First-principles data

Zr2Ag3 [P4/nmm] | r2SCAN meta-GGA | reflectivity at 450 nm: 56 % | reflectivity at 550 nm: 52 % | reflectivity at 633 nm: 55 % | reflectivity at 650 nm: 55 %
Ca4YPt5 [P4/mmm] | r2SCAN meta-GGA | reflectivity at 450 nm: 57 % | reflectivity at 550 nm: 68 % | reflectivity at 633 nm: 74 % | reflectivity at 650 nm: 75 %
La2Au3Ge [Fmmm] | r2SCAN meta-GGA | reflectivity at 450 nm: 41 % | reflectivity at 550 nm: 48 % | reflectivity at 633 nm: 51 % | reflectivity at 650 nm: 51 %
PtAg6 [R-3m] | r2SCAN meta-GGA | reflectivity at 450 nm: 62 % | reflectivity at 550 nm: 66 % | reflectivity at 633 nm: 72 % | reflectivity at 650 nm: 74 %
antiperovskite MgNi3C | r2SCAN meta-GGA | reflectivity at 450 nm: 36 % | reflectivity at 550 nm: 47 % | reflectivity at 633 nm: 50 % | reflectivity at 650 nm: 49 %
MgZn3 [P63/mmc] | r2SCAN meta-GGA | reflectivity at 450 nm: 84 % | reflectivity at 550 nm: 83 % | reflectivity at 633 nm: 84 % | reflectivity at 650 nm: 84 %
HfTi2InC [P4/mmm] | r2SCAN meta-GGA | reflectivity at 450 nm: 56 % | reflectivity at 550 nm: 50 % | reflectivity at 633 nm: 45 % | reflectivity at 650 nm: 44 %
Ta2NiGa3 [P63/mmc] | r2SCAN meta-GGA | reflectivity at 450 nm: 49 % | reflectivity at 550 nm: 51 % | reflectivity at 633 nm: 48 % | reflectivity at 650 nm: 47 %
Sr2RuPdN [P4/mmm] | r2SCAN meta-GGA | reflectivity at 450 nm: 48 % | reflectivity at 550 nm: 48 % | reflectivity at 633 nm: 52 % | reflectivity at 650 nm: 53 %
Ca4Pd3Zn [I4/mcm] | r2SCAN meta-GGA | reflectivity at 450 nm: 46 % | reflectivity at 550 nm: 57 % | reflectivity at 633 nm: 63 % | reflectivity at 650 nm: 64 %
Ca2RhPtZn [Imm2] | r2SCAN meta-GGA | reflectivity at 450 nm: 43 % | reflectivity at 550 nm: 47 % | reflectivity at 633 nm: 49 % | reflectivity at 650 nm: 50 %
Ta4NbMo [C2/m] | r2SCAN meta-GGA | reflectivity at 450 nm: 50 % | reflectivity at 550 nm: 48 % | reflectivity at 633 nm: 51 % | reflectivity at 650 nm: 52 %
HfNiC [P-62m] | r2SCAN meta-GGA | reflectivity at 450 nm: 40 % | reflectivity at 550 nm: 46 % | reflectivity at 633 nm: 42 % | reflectivity at 650 nm: 43 %
LaMn3Ti4O12 [Im-3] | r2SCAN+U | reflectivity at 450 nm: 17 % | reflectivity at 550 nm: 19 % | reflectivity at 633 nm: 18 % | reflectivity at 650 nm: 18 %
TiPd6Cu5 [Cmmm] | r2SCAN meta-GGA | reflectivity at 450 nm: 64 % | reflectivity at 550 nm: 67 % | reflectivity at 633 nm: 65 % | reflectivity at 650 nm: 65 %
KZn2Ge2 [I4/mmm] | r2SCAN meta-GGA | reflectivity at 450 nm: 52 % | reflectivity at 550 nm: 50 % | reflectivity at 633 nm: 41 % | reflectivity at 650 nm: 39 %
Pt8Al2Si [C2/m] | r2SCAN meta-GGA | reflectivity at 450 nm: 53 % | reflectivity at 550 nm: 58 % | reflectivity at 633 nm: 58 % | reflectivity at 650 nm: 58 %
ScCoPtIn [F-43m] | r2SCAN meta-GGA | reflectivity at 450 nm: 42 % | reflectivity at 550 nm: 47 % | reflectivity at 633 nm: 47 % | reflectivity at 650 nm: 49 %
Ba2ZnInN [P21/m] | r2SCAN+rVV10 | reflectivity at 450 nm: 33 % | reflectivity at 550 nm: 44 % | reflectivity at 633 nm: 34 % | reflectivity at 650 nm: 33 %
YSc2SnB [P4/mmm] | r2SCAN meta-GGA | reflectivity at 450 nm: 49 % | reflectivity at 550 nm: 47 % | reflectivity at 633 nm: 46 % | reflectivity at 650 nm: 46 %
Mg2NbPt3 [P4/mmm] | r2SCAN meta-GGA | reflectivity at 450 nm: 55 % | reflectivity at 550 nm: 57 % | reflectivity at 633 nm: 67 % | reflectivity at 650 nm: 68 %
FePd4Cu3 [P4/mmm] | r2SCAN meta-GGA | reflectivity at 450 nm: 61 % | reflectivity at 550 nm: 68 % | reflectivity at 633 nm: 71 % | reflectivity at 650 nm: 71 %
TiV4Mo5 [P4/mmm] | r2SCAN meta-GGA | reflectivity at 450 nm: 56 % | reflectivity at 550 nm: 60 % | reflectivity at 633 nm: 59 % | reflectivity at 650 nm: 59 %
Sc3OsAl3Si2 [P-62m] | r2SCAN meta-GGA | reflectivity at 450 nm: 56 % | reflectivity at 550 nm: 46 % | reflectivity at 633 nm: 50 % | reflectivity at 650 nm: 50 %